Within r2SCAN, hexagonal Mn3Co3Ge2Si (space group P-62m, #189) is found to have a crystal density of 7.45 g/cc, a decomposition energy ΔEd (compound minus competing phases) of -6 meV per atom, a crystal binding energy relative to isolated atoms of 4.37 eV/atom and a density of states at the Fermi energy of 0.24 per eV per atom. Within r2SCAN, hexagonal Sc2TaReC4 (space group P63/mmc, #194) is found to have a crystal density of 9.37 g/cc, a decomposition energy ΔEd (compound minus competing phases) of 22 meV per atom, a crystal binding energy relative to isolated atoms of 7.37 eV/atom and a density of states at the Fermi energy of 0.07 per eV per atom. Within r2SCAN+U, tetragonal Ti2Nb7O9 (space group P4/mmm, #123) is found to have a crystal density of 6.71 g/cc, a decomposition energy ΔEd (compound minus competing phases) of 48 meV per atom and a density of states at the Fermi energy of 0.28 per eV per atom. tetragonal YTaRu4SnGe (space group P4/mmm, #123) was studied in r2SCAN, where its crystal density equals 11.18 g/cc, its decomposition energy ΔEd (compound minus competing phases) equals 35 meV per atom and its crystal binding energy relative to isolated atoms equals 6.04 eV/atom. Within r2SCAN, WRu3 (space group P63/mmc) is found to have a crystal density of 14.40 g/cc, a decomposition energy ΔEd (compound minus competing phases) of -3 meV per atom, a crystal binding energy relative to isolated atoms of 6.77 eV/atom and a density of states at the Fermi energy of 1.00 per eV per atom. cubic Ti3Ni2Ga (space group Fd-3m, #227) was studied in r2SCAN, where its crystal density equals 6.45 g/cc, its decomposition energy ΔEd (compound minus competing phases) equals 29 meV per atom, its crystal binding energy relative to isolated atoms equals 4.80 eV/atom and its density of states at the Fermi energy equals 0.73 per eV per atom. calcite-type indium borate was studied in r2SCAN, where its crystal density equals 5.49 g/cc, its decomposition energy ΔEd (compound minus competing phases) equals -90 meV per atom and its crystal binding energy relative to isolated atoms equals 5.71 eV/atom. Within r2SCAN, CuAl4As3TeSe (space group Imm2) is found to have a crystal density of 4.26 g/cc, a decomposition energy ΔEd (compound minus competing phases) of 15 meV per atom and a crystal binding energy relative to isolated atoms of 3.76 eV/atom. tetragonal Cs2Cu2In2Te5 (space group I-4, #82) was studied in r2SCAN+rVV10, where its crystal density equals 5.29 g/cc, its decomposition energy ΔEd (compound minus competing phases) equals 98 meV per atom and its crystal binding energy relative to isolated atoms equals 3.10 eV/atom. Within r2SCAN, Ti4AlC3 (space group P63/mmc) is found to have a crystal density of 4.38 g/cc, a decomposition energy ΔEd (compound minus competing phases) of -2 meV per atom, a crystal binding energy relative to isolated atoms of 6.56 eV/atom and a density of states at the Fermi energy of 0.23 per eV per atom. Within r2SCAN, Cd2Zn3InGa4As5S5 (space group Pm) is found to have a crystal density of 4.92 g/cc, a decomposition energy ΔEd (compound minus competing phases) of 29 meV per atom and a crystal binding energy relative to isolated atoms of 3.12 eV/atom. rhombohedral InBi3 (space group R-3m, #166) was studied in r2SCAN+rVV10, where its crystal density equals 9.66 g/cc, its decomposition energy ΔEd (compound minus competing phases) equals 56 meV per atom, its crystal binding energy relative to isolated atoms equals 2.54 eV/atom and its density of states at the Fermi energy equals 0.55 per eV per atom.